Simulation summary

silicon (Si) (#227), fluorine interstitial at the 90° Shockley partial, Burgers vector 1/6⟨112⟩, line along ⟨110⟩, glide plane (111), core structure: glide set, with the single-period reconstruction, one defect per 15.4 Å of line by r2SCAN => distance from F to its nearest atom (at the core, charge +1) 1.79 Å, Löwdin charge of F (at the core, charge +1) -0.41 e, distance of its best site from the core's centre (charge +1) 1.2 Å, excess Voronoi volume of its best site in the clean core (charge +1) 1.1 %
Ru2Al3 (I4/mmm), La migration by the vacancy mechanism, on Al's site, paired with a vacancy of Al by r2SCAN => Bader charge of La (at the transition state) 0.59 e, magnetic moment of La (at the transition state) 0 μB, relaxation volume (at the transition state) 10.7 Å³, shortest La-Ru distance (at the transition state) 2.63 Å, shortest La-Al distance (at the transition state) 2.78 Å